Simulation summary

tetragonal K2CdO2 in I4/mmm, no. 139 by r2SCAN+rVV10 → ΔH_f -1.27 eV/atom
trigonal LiZrAsS in P3m1, no. 156 by HSE06 → cell volume per atom 21.1 Å³ per atom
monoclinic manganese(III) fluoride in C2/m, no. 12 by r2SCAN+U → ΔH_f -2.69 eV/atom; vs experiment: MnF3 (C2/c): formation enthalpy = -1071.1 kJ/mol (298 K)
hexagonal NaAgFe2O4 in P63/mmc, no. 194 by r2SCAN+U → cell volume per atom 11.6 Å³ per atom